DFT results

| Compound | Functional | Remark | Transition-state Si–Cl bond length for the bond being broken [Å] | TS imaginary mode frequency with a frozen slab (absolute value) [cm⁻¹] | net Bader charge of the adsorbate at the transition state [e] | ΔE_ZPE‡ for the forward reaction [eV] |
|---|---|---|---|---|---|---|
| elementary step SiCl₃F* + * → SiCl₂F* + Cl* on tetragonal WSi₂(112) with Si termination | rev-vdW-DF2 | DFT didn't follow the whole path; the saddle is mainly another motion than the bond's breaking | 2.22 | 40 | -0.54 | -0.03 |
| Si₂Cl₆* → SiCl₂SiCl₃* + Cl* step on the Si-terminated IrSi(011) slab (axes b < a < c) | rev-vdW-DF2 | - | 2.25 | 92 | -0.31 | -0.03 |
| dissociation of adsorbed SiCl₃ into adsorbed SiCl₂ and an adsorbed Cl atom on Ni-terminated δ-Ni₂Si(100) (axes b < a < c) | rev-vdW-DF2 | - | 2.92 | 68 | -0.25 | -0.02 |
| the reaction SiCl3I* → SiCl2I* + Cl* on Si-terminated TiSi(210) (axes b < c < a) | rev-vdW-DF2 | DFT didn't follow the whole path | 2.12 | 65 | -0.23 | -0.02 |